Calculated properties

With B3PW91, we obtain for K2HfHF5 [Amm2] (P = 8 GPa) a theoretical lowest direct band-gap energy E_dir of 7.450 eV and a median of the optical transition energies of 14.69 eV.

Calculations on α-CO [P213] (at 1.5 GPa) with DD-RSH-CAM yield a theoretical lowest direct band-gap energy E_dir of 11.87 eV.